Computed values

| crystal | symmetry | case | theory | remark | result |
|---|---|---|---|---|---|
| Co3Cu5 | #10 | - | EAM (force field) | - | Hill shear modulus 58.56 GPa; Young's modulus (Voigt–Reuss–Hill average) 152.2 GPa; maximum zone-centre vibrational frequency of the computational cell 295.1 cm^-1; Poisson's ratio (Voigt–Reuss–Hill average) 0.299; polycrystalline P-wave velocity 4.798 km s⁻¹; vt (polycrystal) 2.567 km s⁻¹ |
| Au5Cu | #123 | (110) facet, thickness t = 6.1 Å | GGA-PBEsol | - | γ_surf 1.3 J/m2 |
| K3YCl6 | #148 | S dopant on a Cl site, on 1 of 24 sublattice sites | r²SCAN | - | total spin moment per cell 1 Bohr magnetons; largest local spin magnetic moment μ_spin 0.734 Bohr magnetons |
| NbRu3Si2 | #123 | neutral Ru vacancy (14-fold site), supercell size: 24 atoms | GGA-PBEsol | - | electronic density of states near the Fermi level (within about 0.4 eV) 0.524 states/eV per atom |
| SrSiO3 | #2 | H dopant on an O site (site 7 of 9), on 1 of 18 sublattice sites | HSE | doubtful: it includes the strain energy of another functional's geometry | ΔE_sub 7.3 eV |
| L-Mg2NF | - | (001) facet, thickness t = 5.0 Å | HSE12s | - | theoretical direct gap Eg,dir 2.885 eV |
| ZrPdSi | Pnma | V substituting for Zr, 1 in 8 | HSE | - | ΔE_sub 1.6 eV |
| Cs2AgAuCl2Br4 | #139 | Se dopant on a Cl site, on 1 of 8 sublattice sites | GGA-PBEsol | - | total spin moment per cell 0.999 Bohr magnetons; largest local spin magnetic moment μ_spin 0.507 Bohr magnetons |
| BaCaZnIn | #216 | (110) facet, thickness t = 11.1 Å | GGA-PBEsol | doubtful | electronic density of states near the Fermi level (within about 0.2 eV) 0.797 states/eV per atom |
| Ga3Al2N2As3 | #8 | neutral Ga vacancy (site 3 of 3), 40-atom cell, μi = μi(pure element) | GGA-PBEsol | - | ΔEf 1.9 eV |
| Pt2Ni2GeSi | #99 | neutral antisite Ge on the Ni sublattice, supercell size: 24 atoms | GGA-PBEsol | - | electronic density of states near the Fermi level (within about 0.4 eV) 0.409 states/eV per atom |
| Ca2PbBr6 | #162 | - | GGA-PBEsol | - | average volume per atom 33 Å^3/atom |
| TiCoAl5 | #123 | - | MS2 | - | electronic density of states near the Fermi level (within about 0.4 eV) 0.403 states/eV per atom |
| Sc2Al3N5 | #44 | neutral Al vacancy (site 1 of 2), 50-atom cell, μi = μi(pure element) | HSE | doubtful: it includes the strain energy of another functional's geometry | ΔEf 9.4 eV |
| Ta4Mo3 | #12 | (100) facet, thickness t = 15.2 Å | optB86b-vdW | - | electronic density of states near the Fermi level (within about 0.2 eV) 0.801 states/eV per atom |
| ZnAl5S8 | #119 | neutral antisite Zn on the S sublattice (next to 3 Al and 1 Zn), 28-atom cell, μi = μi(pure element) | SevenNet-0 (machine-learned potential) | - | ΔEf 3.6 eV |